{"formula": "amorphous SiO2 between Mo(110) electrodes with 1.8 more O per nm²", "case": "O atom (bonded to 1 Si at 1.61 Å and 1 Ti at 1.89 Å with an angle of 99°; bonded to the added Ti; 3.3 Å into the amorphous SiO2 from the electrode's outer plane) at Ti on Si's site (2.5 Å into the amorphous SiO2 from the electrode's outer plane) in a stack", "xc": "PBEsol ΔSCF on r2SCAN geometries", "remark": "atoms' shifts narrowly missed their lab check; one small model of the interface; the stack has a lower, rebuilt form; includes a wider rearrangement of the stack; a final state screened by an electron from the metal, up to 1 eV under the poorly screened one", "O 1s BE shift vs. the same atom without the defect [eV]": -1.59, "ΔEB^initial(O 1s) vs. the same atom without the defect [eV]": -0.66, "final-state (screening) contribution to the O 1s binding energy shift relative to the same atom in the defect-free structure [eV]": -0.93}
{"formula": "SiH3N(CH3)2 adsorbed on the Co/Si-terminated CoSi2(110) surface", "xc": "detailed balance with unit sticking on optB88-vdW//rev-vdW-DF2", "remark": "the same calculation in rev-vdW-DF2 missed its lab check on binding energies; an adsorbed state has a lower form, perhaps behind a barrier", "log10 of the desorption rate constant in s⁻¹ at 200 °C": 8.5, "log10 of the desorption rate constant in s⁻¹ at 300 °C": 10.1, "log10 of the desorption rate constant in s⁻¹ at 400 °C": 11.2}
{"formula": "Ru(0001) with 1 ML of H in fcc sites", "case": "Cl atom (bonded to In; one of 3 alike) of intact adsorbed InCl3, surface coverage 0.99 nm⁻²", "xc": "r2SCAN ΔSCF on r2SCAN+rVV10 geometries", "remark": "its lab check passed, but had no case like this", "Cl 2p3/2 core-level binding energy relative to EF (calibrated against one experimental peak) [eV]": 197.40}
{"formula": "polar orthorhombic (Pca21) Hf0.5Zr0.5O2 with Ba on 3.12% of the cation sites and compensating vacancies on 1.56% of the O sites", "case": "(001)-oriented film at -3% epitaxial strain, biaxial, one Zr16Hf15BaO63 special quasirandom structure, uniform switching through the Pbcm phase, oxygen ions passing through the cation planes", "xc": "HSE06 on r2SCAN+rVV10 geometries", "calculated VBM–CBM gap (at the transition state) [eV]": 5.23}